DFT results

r²SCAN+rVV10 predicts that Ba$_{6}$AlSb$_{2}$ (P$\bar{6}$2m, no. 189) has a mean Bader charge on barium atoms of 1.02 e, a mean Bader charge on aluminum atoms of -2.21 e and a mean Bader charge on antimony atoms of -1.95 e.
DFT-r2SCAN predicts that Tb3NiGe2 (Pnma) (remark: 4f moments left out) has a logarithmic derivative of the magnetic moment with respect to volume of 0.20 and a bulk modulus under hydrostatic loading of 80.3 GPa.
r²SCAN+rVV10 gives Rb$_{3}$PuBr$_{7}$ (Cm, no. 8) an energy above the convex hull of 57 meV atom⁻¹, a crystal binding energy relative to isolated atoms of 3.31 eV/atom, a D$_{calc}$ of 4.17 g/cm3 and an E$_{form}$ (SOC) of -1.812 eV/atom.
DFT-r2SCAN predicts that SrCoNi$_{2}$ (R$\bar{3}$m, no. 166) has a real part of the dielectric function at 633 nm of -2.2 and an imaginary part of the dielectric function at 633 nm of 13.